Calculated properties

compound; symmetry; system; theory; maximum atomic displacement in the host lattice [Å]
orthorhombic Si₃CGe₂; C222₁, #20; neutral silicon vacancy defect (Vac_Si) (next to 1 C), 24-atom host supercell; r2SCAN meta-GGA; 0.351
monoclinic HfWTi₂O₈; C2/m, #12; neutral interstitial lithium (Liᵢ), 36-atom host supercell; r2SCAN meta-GGA; 0.157
tetragonal SrCa₂Ga₂; P4/mbm, #127; neutral gallium vacancy defect (Vac_Ga), 30-atom host supercell; r2SCAN meta-GGA; 0.222
triclinic Cd₈S₄SeTe₃; P1, #1; neutral sulfur self-interstitial (Sᵢ), 32-atom host supercell; r2SCAN meta-GGA; 1.187